1. ZnInGaO4 (R3m), Ag substituting for Zn, with the pure elements as reservoirs: DFT-HSE06 (remark: not checked against measurements) E_form (EF at midgap) 4.31 eV, favoured charge state with the Fermi energy at the middle of the band gap 0.00 e, E_form at the VBM (q = +2) 3.29 eV, E_form at the VBM (q = +1) 3.31 eV, E_form at the VBM (q = 0) 4.31 eV, E_form at the VBM (q = -1) 6.45 eV